LaMnSi₂ (space group Cmcm, orthorhombic), dilute B atom occupying a Si lattice site by r2SCAN meta-GGA -> heat of solution ΔH_sol at the solubility limit 0.98 eV, solute-induced volume change -11.2 Å³ per solute atom
RhTe (space group P63/mmc), dilute S solute by r2SCAN meta-GGA (remark: it replaces Te) -> heat of solution ΔH_sol at the solubility limit 0.97 eV, solute-induced volume change -6.9 Å³ per solute atom
η-Ti₄Ni₂O, isolated Bi impurity by r2SCAN meta-GGA (remark: it replaces Ni) -> heat of solution ΔH_sol at the solubility limit 1.21 eV, solute-induced volume change 12.7 Å³ per solute atom
Ta₃GaC₂ (space group P6₃/mmc, hexagonal), dilute O atom occupying a C lattice site by r2SCAN meta-GGA -> heat of solution ΔH_sol at the solubility limit 1.97 eV, solute-induced volume change 0.4 Å³ per solute atom
BaIr₂Al₉ (space group P6/mmm, hexagonal), isolated Mn impurity by r2SCAN meta-GGA (remark: it replaces Ir) -> heat of solution ΔH_sol at the solubility limit 0.36 eV, solute-induced volume change -5.3 Å³ per solute atom, impurity moment μ_imp 1.5 μB
L10 FePt (space group P4/mmm), dilute P solute by r2SCAN meta-GGA (remark: it replaces Fe) -> heat of solution ΔH_sol at the solubility limit 1.14 eV, solute-induced volume change 0.9 Å³ per solute atom
L12-ordered NiPt₃, isolated Pd impurity by r2SCAN meta-GGA (remark: it replaces Ni) -> heat of solution ΔH_sol at the solubility limit 0.04 eV, solute-induced volume change 4.0 Å³ per solute atom, impurity moment μ_imp 0.2 μB
pyrochlore iridate Y₂Ir₂O₇, isolated Cu impurity by r2SCAN meta-GGA (remark: it replaces Y) -> heat of solution ΔH_sol at the solubility limit 0.44 eV, solute-induced volume change -5.3 Å³ per solute atom, impurity moment μ_imp 0.1 μB
hexagonal zirconium monophosphide, isolated Sn impurity by r2SCAN meta-GGA (remark: it replaces P) -> heat of solution ΔH_sol at the solubility limit 0.65 eV, solute-induced volume change 10.7 Å³ per solute atom
Sc3Fe2Si3 (space group Cmcm), dilute P solute by r2SCAN meta-GGA (remark: it replaces Si) -> heat of solution ΔH_sol at the solubility limit 0.30 eV, solute-induced volume change -4.1 Å³ per solute atom
WCo₃ (space group P6̄m2, hexagonal), isolated As impurity by r2SCAN meta-GGA (remark: it replaces W; Another defect let the crystal relax to a form that is 4 meV per atom lower, so the crystal may be unstable, though in a metal so small a gain may come from the sampling of k-points) -> heat of solution ΔH_sol at the solubility limit -1.39 eV, solute-induced volume change -2.1 Å³ per solute atom
LaRu2As2 (space group I4/mmm), dilute Al solute by r2SCAN meta-GGA (remark: it replaces As) -> heat of solution ΔH_sol at the solubility limit 0.95 eV, solute-induced volume change -0.1 Å³ per solute atom
BaMo6S8 (space group R-3), dilute Si solute by r2SCAN meta-GGA (remark: it replaces S) -> heat of solution ΔH_sol at the solubility limit 2.01 eV, solute-induced volume change -3.4 Å³ per solute atom
Ni₂Ta₉S₆ (space group P6̄2m, hexagonal), isolated Si impurity by r2SCAN meta-GGA (remark: it replaces Ni) -> heat of solution ΔH_sol at the solubility limit 0.42 eV, solute-induced volume change 1.6 Å³ per solute atom
TiTaC₂ (space group P4/mmm, tetragonal), isolated Pd impurity by r2SCAN meta-GGA (remark: it replaces C) -> heat of solution ΔH_sol at the solubility limit 3.13 eV, solute-induced volume change 12.5 Å³ per solute atom
L12 MnNi3 (space group Pm-3m), dilute Ir solute by r2SCAN meta-GGA (remark: it replaces Mn) -> heat of solution ΔH_sol at the solubility limit -0.19 eV, solute-induced volume change 3.0 Å³ per solute atom, impurity moment μ_imp 1.0 μB